DFT results

[r2SCAN meta-GGA] gallium(III) phosphide, oxygen on the phosphorus site, q = +1: distance from O to Ga (the 3 nearest Ga) = 2.03 Å, stretching force constant between O and Ga (the 3 nearest Ga) = 3.3 eV/Å², distance from O to Ga (the 4th nearest Ga) = 3.13 Å, stretching force constant between O and Ga (the 4th nearest Ga) = -1.2 eV/Å²